DFT results

Q: What does PET-OMAD-S+D3(BJ) (machine-learned potential) give for As4S5 (#4) (fixed P4S5 cell)?
A: The lowest zone-centre optic mode frequency (negative when imaginary) is 36.84 1/cm.

Task: estimate the r2SCAN result for SrMg2Zr2O7 (strontium magnesium zirconium oxide) (#44).
Answer: volumetric mass density 4.717 g/cm3, ⟨d_NN⟩ 2.139 angstrom, unit-cell edge length a 4.162 angstrom, length of lattice vector b 17.50 angstrom, unit-cell parameter c 4.162 angstrom and mean distance d_avg of the 5 nearest atoms from the Zr site 2.074 angstrom

Task: estimate the PBEsol result for La3CoSn intermetallic (#221) (remark: without LO-TO splitting).
Answer: highest optical phonon frequency at Γ 134 1/cm

Task: estimate the r2SCAN+D3(BJ) result for Re2MoS4SeTe (Cm) (remark: doubtful: the gap is so narrow that the bands may be inverted).
Answer: direction-averaged hole mass m_h (harmonic mean) 0.928 m_0